DFT results

Formula  Symmetry  Method  Remark  ΔE_f [eV/atom]
Sr2HfAlO6  Fm-3m  LDA  -  -3.61
SbAsO4  I41md  r2SCAN  -  -1.22
Ba2SrSb2  P-3m1  HSE06  doubtful: it includes the strain energy of another functional's geometry  -1.16
MgB2C2  Pnnm  PET-OMAD-S (machine-learned potential)  -  -0.15
Ta2CrMn2Co  C2/m  vdW-DF-cx  -  -0.24
Zr2InN  R-3m  PBEsol  -  -1.19
Cd2Zn4Se4STe  P1  SCAN  doubtful: it includes the strain energy of another functional's geometry  -0.71
defect chalcopyrite CdGa2Se4  -  PBEsol  -  -0.59